Computed values

formula, case, functional, remark, "solute segregation energy, referenced to a substitutional site in bulk Ru (negative values favour segregation) [eV]"
Cl at the symmetric [1-100] tilt grain boundary with (11-23) boundary plane in hcp Ru, "substituting for Ru 0.4 Å from the boundary plane, one solute atom per 0.83 nm²", r2SCAN, this method missed its lab check, -2.21
"Au-segregated Ru(0001)/α-quartz SiO2(0001) coincidence interface, O-terminated", "substituting on the most compressed Ru site, one solute atom per 0.82 nm², matched at 13:4 surface cells, rotated by 13.9°, SiO2 strained by -0.9% and -0.9%", r2SCAN, "not checked against measurements; an idealized interface, with no sites tried inside the SiO2", -0.18